Simulation summary

Crystal, Space group, Case, Method, Remark, low-frequency dielectric constant
yttrium oxytelluride, I4/mmm, -1% equibiaxial strain in (110), DFT-r2SCAN, -, 21.5
Sr2CdZnO2Se2, P3m1, -, DFT-PBEsol, -, 11.4
Cd4SSe2Te, I-42m, -, DFT-PBEsol, doubtful, 11.7
RbKLi2Cd2Te4, C222, -, DFT-PBEsol, -, 12.7
MgZnS2, R3m, -, DFT-PBEsol, -, 7.9
Hf2ZrTiO8, P-42m, -, DFT-PBEsol, -, 31.1
HfAl2F8, C2/m, -, DFT-PBEsol, -, 8.0
Ca4PdO6, R-3c, -, DFT-PBEsol, -, 17.0
InAl2As3, Imm2, -, DFT-PBEsol, doubtful, 13.2
LiNaAl2Se4, I-42m, -, DFT-PBEsol, -, 7.4
CuGaSiTe4, I-4, -, DFT-PBEsol, doubtful, 14.4
YCuSe2, C2/m, -, DFT-PBEsol, doubtful, 16.4